[r2SCAN+rVV10 shifted to the HSE06 gap] Cs2 Po1 [Fm-3m, no. 225]: optical absorption coefficient for vertical transitions at a wavelength of 589 nm = 0.00 per μm, maximum theoretical PV efficiency for a 0.5-micrometer-thick absorber (direct absorption only) = 8.2 %
[r2SCAN+U+rVV10 shifted to the HSE06 gap] Tl5FeCl8 [F-43m]: optical absorption coefficient for vertical transitions at a wavelength of 589 nm = 0.00 per μm, maximum theoretical PV efficiency for a 0.5-micrometer-thick absorber (direct absorption only) = 13.8 %
[r2SCAN shifted to the HSE06 gap] WFeSi [F-43m]: optical absorption coefficient for vertical transitions at a wavelength of 589 nm = 18 per μm, maximum theoretical PV efficiency for a 0.5-micrometer-thick absorber (direct absorption only) = 8.5 %
[r2SCAN shifted to the HSE06 gap] Br1 Mo1 Se1 [F-43m, no. 216]: optical absorption coefficient for vertical transitions at a wavelength of 589 nm = 2.9 per μm, maximum theoretical PV efficiency for a 0.5-micrometer-thick absorber (direct absorption only) = 20.7 %
[r2SCAN shifted to the HSE06 gap] Ca6 O1 Si2 [Fm-3m, no. 225]: optical absorption coefficient for vertical transitions at a wavelength of 589 nm = 38 per μm, maximum theoretical PV efficiency for a 0.5-micrometer-thick absorber (direct absorption only) = 22.4 %
[r2SCAN shifted to the HSE06 gap] ZnTa2N4 [Fd-3m]: optical absorption coefficient for vertical transitions at a wavelength of 589 nm = 5.9 per μm, maximum theoretical PV efficiency for a 0.5-micrometer-thick absorber (direct absorption only) = 30.8 %
[r2SCAN shifted to the HSE06 gap] LiGdNiSn [F-43m]: optical absorption coefficient for vertical transitions at a wavelength of 589 nm = 53 per μm, maximum theoretical PV efficiency for a 0.5-micrometer-thick absorber (direct absorption only) = 11.3 %
[r2SCAN shifted to the HSE06 gap] Cd1 O12 Pu3 Tl4 [Im-3m, no. 229]: optical absorption coefficient for vertical transitions at a wavelength of 589 nm = 21 per μm, maximum theoretical PV efficiency for a 0.5-micrometer-thick absorber (direct absorption only) = 21.9 %
[r2SCAN+U shifted to the HSE06 gap] Cu6MoO8 [Pm-3]: optical absorption coefficient for vertical transitions at a wavelength of 589 nm = 0.00 per μm, maximum theoretical PV efficiency for a 0.5-micrometer-thick absorber (direct absorption only) = 6.8 %
[r2SCAN shifted to the HSE06 gap] Dy1 N4 Sm3 [Pm-3m, no. 221]: optical absorption coefficient for vertical transitions at a wavelength of 589 nm = 23 per μm, maximum theoretical PV efficiency for a 0.5-micrometer-thick absorber (direct absorption only) = 22.1 %
[r2SCAN shifted to the HSE06 gap] Ba2TmRuO6 [Fm-3m]: optical absorption coefficient for vertical transitions at a wavelength of 589 nm = 0.00 per μm, maximum theoretical PV efficiency for a 0.5-micrometer-thick absorber (direct absorption only) = 6.0 %
[r2SCAN shifted to the HSE06 gap] Co1 Si1 V1 [F-43m, no. 216]: optical absorption coefficient for vertical transitions at a wavelength of 589 nm = 6.5 per μm, maximum theoretical PV efficiency for a 0.5-micrometer-thick absorber (direct absorption only) = 15.9 %
[r2SCAN shifted to the HSE06 gap+SOC] Ga1 K2 Np1 O6 [Fm-3m, no. 225]: optical absorption coefficient for vertical transitions at a wavelength of 589 nm = 0.00 per μm, maximum theoretical PV efficiency for a 0.5-micrometer-thick absorber (direct absorption only) = 14.2 %
[r2SCAN shifted to the HSE06 gap] BiIrSe [P213]: optical absorption coefficient for vertical transitions at a wavelength of 589 nm = 34 per μm, maximum theoretical PV efficiency for a 0.5-micrometer-thick absorber (direct absorption only) = 20.3 %
[r2SCAN+rVV10 shifted to the HSE06 gap] Cs2 I6 Na1 Rh1 [Fm-3m, no. 225]: optical absorption coefficient for vertical transitions at a wavelength of 589 nm = 4.6 per μm, maximum theoretical PV efficiency for a 0.5-micrometer-thick absorber (direct absorption only) = 15.1 %
[r2SCAN shifted to the HSE06 gap] Os1 Ru1 Si1 Ti1 [F-43m, no. 216]: optical absorption coefficient for vertical transitions at a wavelength of 589 nm = 5.2 per μm, maximum theoretical PV efficiency for a 0.5-micrometer-thick absorber (direct absorption only) = 6.4 %